Calculated properties

Cd3PbSn2S6 (Pm)
functional: DFT (PBE)
effective mass of electrons: 0.43 m0

Cs2Pd2PtSe4 (Fmmm, #69)
functional: DFT (r2SCAN)
effective mass of electrons: 1.13 m0

Cl2Mg (Pmma, #51)
functional: TPSS
effective mass of electrons: 0.40 m0

Ge2NbO8Sc (I-4m2, #119)
functional: mBJ
remark: doubtful
effective mass of electrons: 3.14 m0

In2Al2SbPAs2 (Pm)
functional: LAK
effective mass of electrons: 0.16 m0

ordered PbZr0.5Ti0.5O3 (P4/mmm, #123)
functional: DFT (PBEsol)
remark: doubtful
effective mass of electrons: 0.27 m0

Bi2InSbTe6 (Cm, #8), atomically thin sheet, number of layers: 1
functional: PBE+D3(BJ)
effective mass of electrons: 0.32 m0

IInTe (P21/c, #14), atomically thin sheet, number of layers: 1
functional: r2SCAN+D3(BJ)
effective mass of electrons: 0.74 m0

ordered WS1.5Se0.5 (Pm, #6), atomically thin sheet, 2-layer-thick film
functional: rev-vdW-DF2
remark: doubtful
effective mass of electrons: 0.95 m0

ordered WS0.5Se1.5 (P21/m, #11)
functional: GLLB-SC
remark: doubtful
effective mass of electrons: 0.49 m0

CsF2N2Re (C2/c, #15)
functional: DFT (PBEsol)
remark: doubtful
effective mass of electrons: 0.47 m0

wurtz-stannite Cu2MnS4Si
functional: DFT (LDA)
effective mass of electrons: 1.48 m0

Al2N4ScY (Pmmm, #47)
functional: DFT (PBEsol)
effective mass of electrons: 0.20 m0

In4Ga4As3P5 (Amm2)
functional: revTPSS
effective mass of electrons: 0.05 m0

Bi3SbSeTe5 (Cm, #8), atomically thin sheet, 3-layer-thick film
functional: r2SCAN+D3(BJ)
effective mass of electrons: 0.13 m0

MgZnRh4O8 (F-43m)
functional: PBE+U
effective mass of electrons: 0.57 m0